Simulation summary

gas-phase protolysis Si(CH3)(N(CH3)2)(NH2)2 + NH3 → Si(N(CH3)2)(NH2)3 + CH4 by transition-state theory with Eckart tunneling on ωB97M-V//ωB97X-D3(BJ) (remark: this method missed its lab check on rates) => common logarithm of the limiting high-pressure reaction probability per collision at 100 °C -30.6, common logarithm of the limiting high-pressure reaction probability per collision at 200 °C -25.3, common logarithm of the limiting high-pressure reaction probability per collision at 300 °C -21.8, common logarithm of the limiting high-pressure reaction probability per collision at 400 °C -19.3